Computed values

Task: estimate the r2SCAN with spin-orbit coupling, by independent particles and with the shift to HSE06's gap result for Al2 Br4 Cl2 F4 H14 Mg2 O14 Zn5 (P1̄) (gap: HSE06, wavelength: 589, thickness: 500).
Answer: polarization anisotropy of the absorption onset with spin-orbit coupling 3.69 eV, α at 589 nm with spin–orbit interaction 0 per μm, upper limit of solar power conversion efficiency (PCE) for a 500 nm film with SOC included 3.2 %, IPA optical dielectric constant including spin-orbit interaction 3.29 and Abbe number including spin–orbit coupling 7.7

Q: What does r2SCAN with spin-orbit coupling, by independent particles and with the shift to HSE06's gap give for Cd17Ge2Te17 (Pmm2) (gap: HSE06, wavelength: 589, thickness: 500)?
A: The polarization anisotropy of the absorption onset with spin-orbit coupling is 0.07 eV, the upper limit of solar power conversion efficiency (PCE) for a 500 nm film with SOC included is 23.8 % and the IPA optical dielectric constant including spin-orbit interaction is 8.26.